First-principles data

When Ba$_{4}$SrCaN$_{2}$Bi$_{2}$ [Cmmm] is calculated with DFT-PBEsol, the lowest optical-branch frequency at the BZ center (negative for an imaginary mode) is -31.56 1/cm.
We ran r2SCAN+D3(BJ) on SiHBr$_{3}$ [P6$_{3}$] (at 8 GPa) and found that its lowest optical-branch frequency at the BZ center (negative for an imaginary mode) is 73.11 1/cm.
We ran DFT-PBEsol on 2H-TaLiSe$_{2}$ and found that its lowest optical-branch frequency at the BZ center (negative for an imaginary mode) is 39.64 1/cm, its direction-averaged optical dielectric constant is 12.67 and its directionally averaged long-wavelength refractive index is 3.560.
When Ga$_{2}$BeSiN$_{4}$ [I$\bar{4}$2m] is calculated with PET-OMat-S (machine-learned potential), the lowest optical-branch frequency at the BZ center (negative for an imaginary mode) is 214.5 1/cm.
We ran DFT-PBEsol on GaLuO$_{3}$ [Pm$\bar{3}$m] and found that its lowest optical-branch frequency at the BZ center (negative for an imaginary mode) is -171.1 1/cm, its direction-averaged optical dielectric constant is 5.017, its directionally averaged long-wavelength refractive index is 2.240 and its signed birefringence (n$_{ε}$ − n$_{ω}$) is 0.000.
When LuNa$_{3}$Cl$_{6}$ [R$\bar{3}$] is calculated with PET-OMAD-S+D3(BJ) (machine-learned potential), the lowest optical-branch frequency at the BZ center (negative for an imaginary mode) is 53.12 1/cm.
We ran MACE-MPA-0 (machine-learned potential) on SnCa$_{2}$GeO$_{6}$ [I4/m] and found that its lowest optical-branch frequency at the BZ center (negative for an imaginary mode) is -145.8 1/cm.
When Au$_{2}$Mo$_{3}$V [P1] is calculated with PET-MAD-S 1.6 (machine-learned potential), the lowest optical-branch frequency at the BZ center (negative for an imaginary mode) is 43.17 1/cm.
We ran DFT-PBEsol on PbSr$_{3}$O$_{4}$ [Pm$\bar{3}$m] and found that its lowest optical-branch frequency at the BZ center (negative for an imaginary mode) is -140.4 1/cm, its direction-averaged optical dielectric constant is 6.579, its directionally averaged long-wavelength refractive index is 2.565 and its signed birefringence (n$_{ε}$ − n$_{ω}$) is 0.000.
When C$_{6}$H$_{4}$BClF$_{3}$AsO$_{2}$ [C2/c] is calculated with SevenNet-0+D3(BJ) (machine-learned potential), the lowest optical-branch frequency at the BZ center (negative for an imaginary mode) is 28.73 1/cm.
When B1 indium nitride ((001) biaxial strain, ε$_{∥}$ = -2.4%, ε$_{⊥}$ = 0) is calculated with GFN1-xTB (tight binding), the lowest optical-branch frequency at the BZ center (negative for an imaginary mode) is 235.4 1/cm.
When C$_{12}$O$_{12}$Ru$_{4}$S$_{4}$ [I$\bar{4}$3m] is calculated with r2SCAN+rVV10, the lowest optical-branch frequency at the BZ center (negative for an imaginary mode) is 70.65 1/cm.
We ran DFT-PBEsol on Ni$_{7}$Zr [P$\bar{6}$m2] and found that its lowest optical-branch frequency at the BZ center (negative for an imaginary mode) is 114.0 1/cm.
When Ni$_{2}$Pd$_{2}$TiZr$_{2}$As$_{4}$ [Pm] is calculated with DFT-PBEsol, the lowest optical-branch frequency at the BZ center (negative for an imaginary mode) is 94.27 1/cm, the power reflection coefficient at 589 nm is 52.45 %, the 589 nm refractive index is 3.432, the Im(ñ) at 589 nm is 3.037, the 193 nm refractive index is 1.852 and the Im(ñ) at 193 nm is 2.149.
We ran SevenNet-0 (machine-learned potential) on Al$_{4}$Y$_{3}$GdO$_{12}$ [Pm] and found that its lowest optical-branch frequency at the BZ center (negative for an imaginary mode) is 103.7 1/cm.
We ran DFT-r2SCAN on AlLuZnSe$_{4}$ [I$\bar{4}$] and found that its lowest optical-branch frequency at the BZ center (negative for an imaginary mode) is 62.05 1/cm.
We ran DFT-PBEsol on lithium metaplumbate [Cmc2$_{1}$] and found that its lowest optical-branch frequency at the BZ center (negative for an imaginary mode) is 65.66 1/cm.
We ran DFT-PBEsol on Ge$_{5}$C$_{3}$ [P$\bar{4}$m2] and found that its lowest optical-branch frequency at the BZ center (negative for an imaginary mode) is -669.0 1/cm, its power reflection coefficient at 589 nm is 35.50 %, its 589 nm refractive index is 2.910, its Im(ñ) at 589 nm is 1.661, its 193 nm refractive index is 1.245 and its Im(ñ) at 193 nm is 2.720.
When CoPt3 [Cmmm] is calculated with EAM (force field), the lowest optical-branch frequency at the BZ center (negative for an imaginary mode) is 71.24 1/cm.
When AlAgPtY$_{3}$Mg$_{3}$ [P$\bar{6}$] is calculated with MACE-MPA-0 (machine-learned potential), the lowest optical-branch frequency at the BZ center (negative for an imaginary mode) is 75.62 1/cm.
When SnCd$_{2}$PbS$_{4}$ [Pmmm] is calculated with PET-MAD-S 1.6 (machine-learned potential), the lowest optical-branch frequency at the BZ center (negative for an imaginary mode) is -57.82 1/cm.
When Ti$_{2}$ScBaO$_{6}$ [P4/mmm] is calculated with MACE-MPA-0 (machine-learned potential), the lowest optical-branch frequency at the BZ center (negative for an imaginary mode) is -247.0 1/cm.
We ran PET-OMat-S (machine-learned potential) on Co5Cu [P-6m2] and found that its lowest optical-branch frequency at the BZ center (negative for an imaginary mode) is 67.80 1/cm.
When GaCdAsSe [R3m] is calculated with vdW-DF2, the lowest optical-branch frequency at the BZ center (negative for an imaginary mode) is 42.49 1/cm.